DFT-HSE06 run on CsSrNbS4 in P21/m finished: calculated smallest direct band-gap energy E_g,dir = 3.16 eV, calculated band gap with SOC = 3.11 eV
DFT-HSE06 run on tetragonal sodium gadolinium tungstate in I-4 finished: calculated band gap E_g = 5.4 eV
r2SCAN+rVV10 run on monoclinic bismuth copper tin selenide BiCuSnSe3 in P2_1/m, 119Sn Mössbauer spectrum finished: tin isomer shift referenced to SnO2 or CaSnO3 = 3.72 mm/s, nuclear quadrupole splitting of Sn = -0.23 mm/s, zz component of the Sn electric-field-gradient tensor in its principal axis system = 2.76 ×10²¹ V/m², EFG asymmetry parameter η at the Sn site = 0.11
DFT-r2SCAN run on orthorhombic yttrium bismuth tungsten oxide Y2BiWO8 in Cmmm finished: Fermi-level DOS including spin-orbit effects = 0.16 per eV per atom